| Compound | Symmetry | System | Theory | Remark | Result |
|---|---|---|---|---|---|
| bare CoSi2(111) slab with a Si-Co-Si top trilayer | - | inhibitor layer of (dimethylamino)trimethylsilane (bound by SiMe3(NMe2) → SiC5H14N* + H*), cell footprint 1.10 nm² | RPBE//r2SCAN+rVV10 | r2SCAN+rVV10 missed its lab check on layers' densities and losses | number of molecules per unit area at saturation (until sites run out or further molecules gain over 0.6 eV less than the first) 0.9 molecules per nm² |
| Ti adatom on free-standing 1H-WSe2 monolayer with a WSe_3 vacancy cut from the upper face, one W removed with three of its Se neighbours | - | adsorbed from above, 77-atom sheet supercell | r2SCAN+rVV10 | - | absolute HOMO level on the vacuum scale, atom side -5.24 eV; E_LUMO − E_vac (atom side) -4.71 eV |
| Ca-doped polar orthorhombic HfO2 (Pca2₁) with Ca on 6.25% of cation sites and charge-compensating vacancies on 3.12% of O sites | - | stress-free, one Hf30Ca2O62 SQS, homogeneous ferroelectric reversal along the tetragonal-mediated path | DFT-LDA | not checked against measurements; the tetragonal structure is distorted | ferroelectric switching barrier 54.0 meV per formula unit; ΔE(reversed − initial), same dopant site occupancy 38.3 meV per formula unit; half of the polarisation reversal 2P_s along the c-axis 47.1 μC/cm2 |
| gaseous BCl(OiPr) | - | name: chloro(isopropoxo)boron | binary-encounter-Bethe (BEB) theory on Hartree-Fock orbitals with an ωB97M-V threshold | not checked against measurements | total electron-impact ionization cross section at 50 eV 12.7 Å²; total electron-impact ionization cross section at 70 eV 13.6 Å²; total electron-impact ionization cross section at 100 eV 13.4 Å²; total electron-impact ionization cross section at 200 eV 10.8 Å²; total electron-impact ionization cross section at 500 eV 6.36 Å²; total electron-impact ionization cross section at 1000 eV 3.87 Å² |
| ScAl3 | Pm-3m | hydrogen interstitial, a further low-energy site, H surrounded by 3 Al and 1 Sc, offset 1.72 Å from the closest undisplaced Al position | r²SCAN | not checked against measurements | energy relative to the most stable r2SCAN site (H with 2 Al and 2 Sc neighbors) excluding zero-point energy 0.00 eV |
| amorphous HfO2 with 6.7 OH per nm² | - | ethanethiol adsorbed, 1.19 nm² cell | transition-state theory on optB88-vdW//r2SCAN+rVV10 | not checked against measurements; one patch of a glass that a learned potential made | Arrhenius Ea for molecular desorption at 250 °C 0.87 eV; log10 of the molecular desorption rate constant in s⁻¹ at 150 °C 6.5; log10 of the molecular desorption rate constant in s⁻¹ at 250 °C 8.5; log10 of the molecular desorption rate constant in s⁻¹ at 350 °C 9.8; log10 of the molecular desorption rate constant in s⁻¹ at 450 °C 10.8 |
| W | Im-3m | Co substituting for W at the unstable stacking fault for 1/2[1-11] slip on (110) | r²SCAN | - | μ(Co) at the nearest site to the fault plane 1.73 Bohr magnetons; magnetic moment of Co far from the fault 1.89 Bohr magnetons |
| gaseous RhCl(CO) | - | name: carbonylchlororhodium | r2SCAN-D4//ωB97X-D3(BJ) | not checked against measurements; a ground state's spin is unsure | IP_vert 9.61 eV; vertical electron affinity 2.56 eV; AEA 2.78 eV |
| a polycrystalline fcc Ir interconnect line with a 1 nm nonconducting liner | - | trench twice as deep as wide, 295 K, diffuse walls, grains as long as the conductor is wide | PBEsol + a Boltzmann-Landauer line model | not checked against measurements; some of the line model's inputs missed their lab checks | line resistance per unit length at 8 nm trench width 2030 Ω/μm; line resistance per unit length at 10 nm trench width 974 Ω/μm; line resistance per unit length at 15 nm trench width 285 Ω/μm; line resistance per unit length at 20 nm trench width 127 Ω/μm; line resistance per unit length at 50 nm trench width 12.6 Ω/μm; line resistance per unit length at 12 nm trench width 552 Ω/μm |
| aqueous [Fe(C5H7O2)(H2O)4]⁺ | - | octahedral, quintet, ligand bound by 2 carbonyl O; ligand, in any protonation state: acetylacetonate | B3LYP-D4/C-PCM with no outer waters | - | r(O–H) for the most positive H 0.971 angstrom; ZPVE 545.1 kJ mol⁻¹; CN_Fe 6 |
| gaseous ZnH2 | - | - | PBE0-D3(BJ) | - | R(Zn-H), central atom-ligand 1.527 angstrom; intrinsic atomic orbital partial charge on the central zinc 1.02 e; QTAIM atomic charge q(Zn) at the central atom 0.73 e |
| Ta at the Σ13 (431)[-111] symmetric tilt grain boundary in bcc Mo | - | most stable site, one solute atom per 1.01 nm² | r²SCAN | - | distance between the tantalum solute and its closest molybdenum neighbor 2.73 angstrom; Bader charge of the Ta solute 0.72 e; Voronoi volume VV of solute Ta 18.2 Å^3 |
| H-covered 4H-SiC(000-1) with bilayer steps | - | reaction SiHCl(g) + H* → SiH2Cl* (insertion in a surface bond) at a surface Si atom at a step's edge, 2.62 nm² cell | r2SCAN+rVV10 | not checked against measurements | energy barrier measured from the adsorbed state 0.40 eV; apparent activation energy (TS relative to the separated reactants) -0.53 eV; backward reaction barrier 1.65 eV |
| ordered GeSe0.75S0.25 | P-1 | copper interstitial, ordered phase of the alloy | r2SCAN+rVV10 | - | Q_Bader(Cu), q = +1 0.31 e |
| Fe–Tc pair (neutral atoms, isolated) | - | energies in the center-of-mass system, collision at zero impact parameter, lowest state found | scalar-relativistic MP2 | not checked against measurements; less sure, as one determinant describes the pair poorly; far from CCSD(T), as second order isn't enough | distance of closest approach r0 at E = 1 eV 1.409 angstrom |
| HF-mediated Ge–O cleavage of Ge(OH)2F-OSiH3 in water (cluster model for the oxide of SiGe) | - | 3 additional explicit water molecules, 1 M etchant, associative mechanism | r2SCAN-D4/SMD//B3LYP-D4 | this method missed its lab check | Δ‡G at 25 °C (greatest increase from the reactants or any preceding local minimum) 35.3 kJ mol⁻¹; log10(k_Eyring/s⁻¹) per bond at 25 °C with 1 mol/L etchant 6.6 |